the reaction CC(C)O* → CCO* + C* on Mo(110)
functional: RPBE//rev-vdW-DF2
remark: not checked against measurements
ΔE$_{rxn}$ (species adsorbed separately): -0.75 eV